Q: What does r2SCAN give for AlBiO3 [No. 167]?
A: The formation energy from the elements is -2.23 eV atom⁻¹.

Task: estimate the r2SCAN result for AuBiGd2O6 [No. 2].
Answer: formation energy from the elements -2.25 eV atom⁻¹

Task: estimate the r2SCAN result for CsGaO4Si [No. 173].
Answer: formation energy from the elements -2.54 eV atom⁻¹

Q: What does r2SCAN+rVV10 give for ScTe3U [No. 63]?
A: The formation energy from the elements is -1.28 eV atom⁻¹.

Q: What does r2SCAN give for CInScY2 [No. 123]?
A: The formation energy from the elements is -0.71 eV atom⁻¹.

Q: What does r2SCAN+rVV10 give for BaCeAuTeSe2 [Cmcm]?
A: The formation energy from the elements is -1.65 eV atom⁻¹.

Q: What does r2SCAN give for In2O3 (indium oxide) [No. 194]?
A: The formation energy from the elements is -1.76 eV atom⁻¹.
In experiments on In2O3 (cubic, Ia-3), the formation enthalpy is -925.79 kJ/mol (298.15 K).

Q: What does r2SCAN give for Ag2Pd3Y [No. 65]?
A: The formation energy from the elements is -0.52 eV atom⁻¹.

Q: What does r2SCAN give for CuS4Ti2 [No. 12]?
A: The formation energy from the elements is -1.29 eV atom⁻¹.

Q: What does r2SCAN give for CrHfMo [No. 74]?
A: The formation energy from the elements is -0.03 eV atom⁻¹.

Task: estimate the r2SCAN result for AsBi3Ni18S16 [No. 139].
Answer: formation energy from the elements -0.42 eV atom⁻¹

Q: What does r2SCAN give for HfMgZr [No. 129]?
A: The formation energy from the elements is 0.00 eV atom⁻¹.

Task: estimate the r2SCAN result for B3LiRaS6 [No. 9].
Answer: formation energy from the elements -1.05 eV atom⁻¹

Task: estimate the r2SCAN+rVV10 result for Br6CdPuRb [No. 163].
Answer: formation energy from the elements -1.63 eV atom⁻¹

Task: estimate the r2SCAN result for InMg3Sn2 [No. 65].
Answer: formation energy from the elements -0.10 eV atom⁻¹

Q: What does r2SCAN+U give for Ca3LaO12V4 [No. 6]?
A: The formation energy from the elements is -3.03 eV atom⁻¹.

Q: What does r2SCAN+U give for AgCrO8P2 [No. 2]?
A: The formation energy from the elements is -1.95 eV atom⁻¹.

Task: estimate the r2SCAN result for Sr2CaAu4Sn3 [P-4m2].
Answer: formation energy from the elements -0.67 eV atom⁻¹

Q: What does r2SCAN give for Co10CrFe4Ge5 [No. 166]?
A: The formation energy from the elements is -0.19 eV atom⁻¹.

Q: What does r2SCAN give for Ca2RuO4 (dicalcium ruthenate) [No. 64]?
A: The formation energy from the elements is -2.37 eV atom⁻¹.

Task: estimate the r2SCAN result for Cs2H2As2O7 [C2/c].
Answer: formation energy from the elements -1.55 eV atom⁻¹

Task: estimate the r2SCAN result for B4MgMo [No. 191].
Answer: formation energy from the elements -0.32 eV atom⁻¹

Q: What does r2SCAN give for MgTi3Co4 [R-3m]?
A: The formation energy from the elements is -0.30 eV atom⁻¹.

Q: What does r2SCAN give for RbSn [No. 142]?
A: The formation energy from the elements is -0.37 eV atom⁻¹.

Q: What does r2SCAN give for Cs3F9RbTl2 [No. 164]?
A: The formation energy from the elements is -2.53 eV atom⁻¹.

Q: What does r2SCAN give for CuO6Sr2U [No. 12]?
A: The formation energy from the elements is -2.83 eV atom⁻¹.

Task: estimate the r2SCAN result for B4Ru4Yb [No. 142].
Answer: formation energy from the elements -0.46 eV atom⁻¹

Q: What does r2SCAN give for N2O12Ra3Si6 [No. 147]?
A: The formation energy from the elements is -2.90 eV atom⁻¹.

Q: What does r2SCAN give for AcCe5N6 [No. 12]?
A: The formation energy from the elements is -1.61 eV atom⁻¹.

Q: What does r2SCAN give for Au3InY [No. 59]?
A: The formation energy from the elements is -0.61 eV atom⁻¹.

Q: What does r2SCAN+rVV10 give for Bi4GaIn6 [No. 187]?
A: The formation energy from the elements is 0.11 eV atom⁻¹.

Q: What does r2SCAN+rVV10 give for IPrTe [No. 59]?
A: The formation energy from the elements is -1.68 eV atom⁻¹.